CaRuGa5 (space group P4/mmm); r2SCAN meta-GGA; ε2^inter(0.5 eV) 41; ε2^inter(0.75 eV) 40; ε2^inter(1 eV) 30; ε2^inter(1.25 eV) 30; ε2^inter(1.5 eV) 31; ε2^inter(2 eV) 25
LaMgCrSnO₆ (space group Pc); r2SCAN+U; mean atoms-in-molecules (AIM) charge on La 2.14 e; mean atoms-in-molecules (AIM) charge on Mg 1.77 e; mean atoms-in-molecules (AIM) charge on Cr 1.88 e; mean atoms-in-molecules (AIM) charge on Sn 2.53 e; mean atoms-in-molecules (AIM) charge on O -1.39 e